Calculated properties

- a-SiO2 slab with 4.1 surface OH per nm², reaction O-[C4H12NSi]* + WCl5 → O-WCl4* + [C4H12NSi]Cl at a full inhibitor layer of bis(dimethylamino)dimethylsilane (bound by SiMe2(NMe2)2 + H* → SiC4H12N* + C2H7N; 2.1 per nm²), less one molecule per cell,, 1.45 nm² supercell: r2SCAN+rVV10 (remark: one patch of a glass that a learned potential made; the reference layer relaxed to a lower form; the slab has a lower form) q_Bader of the reacting O atom at the transition state -1.49 e, q_Bader of the reacting Si atom at the transition state 2.96 e, q_Bader of the reacting W atom at the transition state 2.37 e, q_Bader of the reacting Cl atom at the transition state -0.61 e
- m-phase HfO2(001) contacted on both sides by Ti3AlC(001), O atom (bonded to 3 Hf at 1.99 to 2.12 Å; 3.0 Å from the defect's centre; 4.3 Å into the monoclinic HfO2(001) from the electrode's outer plane) at Al on Hf's site (2.8 Å into the monoclinic HfO2(001) from the electrode's outer plane) in a stack: r²SCAN (remark: one small model of the interface; the stack's own moments are left out) Bader partial charge q of oxygen (ground state) -1.33 e, number of electrons gained by the core-ionized atom in bands within ~1 eV of EF 0.00
- pristine Cu(111) compared to a-HfO2 with a surface OH density of 6.7 per nm², initial uptake of tetrakis(tert-butoxo)hafnium after the inhibitor trimethoxy(propyl)silane (100 Pa; a full layer wherever it stays), partial pressure of the precursor: 10 Pa: transition-state theory on optB88-vdW//r2SCAN+rVV10 (no better than guessing on published processes) (remark: r2SCAN+rVV10 missed its lab check on sticking probabilities; first steps on ideal surfaces, not a film's selectivity; one patch of a glass that a learned potential made; this approach missed its lab check on selectivity) log10 of the Cu(111)/HfO2 uptake rate ratio at 150 °C 35.7
- gas-phase reaction Al(CH3CH(CH2)CH3)2F → AlH(CH3CH(CH2)CH3)F + CH3C(CH2)CH3: PBE0-D3(BJ) (remark: the same calculation in ωB97M-V missed its lab check) enthalpy change for the reaction at 298 K 116.3 kJ mol⁻¹, ΔS_reaction (T = 298 K, P = 1 bar) 168 J/(mol K)
- fluorine substituting for oxygen in amorphous indium gallium zinc oxide (In:Ga:Zn = 2:1:1), O site originally coordinated by Zn (1.94 Å) and three In (2.12, 2.14, 2.19 Å), EF at the CBM, referenced to ½F2 and ½O2: r²SCAN (remark: a learned potential made the glass; not checked against measurements; one site in one model) energy of formation for charge state +1 -0.89 eV
- single C adatom on clean α-Al2O3(0001): r2SCAN+rVV10 nearest-neighbor O distance at the saddle point of the minimum-barrier hop 1.74 angstrom, vertical distance above the clean surface's outermost atom at the saddle of the minimum-barrier hop 1.29 angstrom, q_Bader at the saddle point of the easiest hop -0.35 e, magnitude of the Hirshfeld atomic spin population N↑ − N↓ of the adatom at the easiest hop's saddle point 0.01 μ_B
- NiAl (space group Pm-3m), substitutional Mn on the Ni site (Mn_Ni): RPBE on r2SCAN geometries magnetic moment on the Mn atom 2.44 μ_B
- gas-phase reaction AlHCl2 → AlHCl + Cl: r2SCAN-D4//PBE0-D3(BJ) (remark: not checked against measurements) enthalpy change for the reaction at 298 K 485.0 kJ mol⁻¹
- overlayer of CN on Si-terminated TaSi2(10-12), surface cell area 1.53 nm²: r2SCAN+rVV10//rev-vdW-DF2 (remark: not checked against measurements; the surface itself rearranges; at best metastable in rev-vdW-DF2) adlayer formation energy per adsorbate at 9.2 nm⁻², from CH4(g), NH3(g) and H2(g) 2.75 eV
- process AlH(NH3)(g) + e⁻ → Al(NH3)(g) + H⁺(g) + 2e⁻: B2GP-PLYP-D3(BJ)//ωB97X-D3(BJ) (remark: not checked against measurements; a structure keeps a stray imaginary mode) minimum energy thermochemically required for the reaction at 0 K 16.56 eV
- beta-Si3N4, nitrogen–silicon divacancy (V_N–V_Si), charge 0, spin 1/2, on the N site with 3 Si at a mean 1.73 Å, about Cs symmetry, nucleus: Si with 4 N at 1.71 to 1.75 Å, 1.71 Å from the atom with the most spin, mean of 2 alike: HSE06 (remark: the isotropic part lacks core polarization) ²⁹Si Fermi contact term 29.3 MHz, b(²⁹Si) (A∥ = a + 2b) -1.56 MHz
- O vacancy near the interface of monoclinic HfO2(001) on amorphous SiO2, a-SiO2 side, 4.6 Å from interface 2, site with 2 Si nearest neighbors: TASK (remark: one site in one model; not converged with the cell's size; the same calculation in HSE06 missed its lab check) effective Hubbard correlation energy U of the defect at charge +1 -1.57 eV
- monoclinic HfO2 (space group P21/c), Sn on Hf's site next to a vacancy of O, on the O site with 3 Hf neighbours at a mean 2.08 Å, net spin 1 μB at charge -1 and 0 μB at charge -2: HSE06 (remark: such energies were too low in their lab check) Franck-Condon photoionization energy for electron release from charge -2 1.39 eV
- TiN(001)/a-Al2O3/TiN(001) stack with 5.2 extra O atoms per nm², added O atom (bonded to 4 Ti at 1.90 to 1.91 Å; 3.2 Å into the electrode from the electrode's outer plane) at interstitial O (3.2 Å into the electrode from the electrode's outer plane) in a stack: PBEsol ΔSCF on r2SCAN geometries (remark: atoms' shifts narrowly missed their lab check; one small model of the interface; the stack has a lower, rebuilt form) O 1s binding energy relative to the Fermi level, calibrated to one measured line 530.68 eV
- graphite(0001) surface, one impact of a neutral 14 eV Ar atom, incidence angle 60° from the surface normal, impact parameters 1.79 and 1.37 Å to two top-layer C atoms, slab at 0 K: RPBE molecular dynamics (remark: not checked against measurements; the slab relaxed to another structure in this functional; one trajectory, not a mean) max. Ar depth relative to the highest host atom (positive below, negative above) -1.91 angstrom, greatest recoil energy of any of the slab's atoms 0.66 eV
- isolated neutral Se–I diatomic system, lowest-energy state found, with respect to the isolated atoms: scalar-relativistic MP2 (remark: not checked against measurements) interaction potential at an internuclear distance of 1.4 Å 42.60 eV, interaction potential at an internuclear distance of 1.5 Å 27.70 eV, interaction potential at an internuclear distance of 1.6 Å 17.40 eV, interaction potential at an internuclear distance of 1.8 Å 5.567 eV, interaction potential at an internuclear distance of 2 Å 0.359 eV, interaction potential at an internuclear distance of 2.2 Å -1.642 eV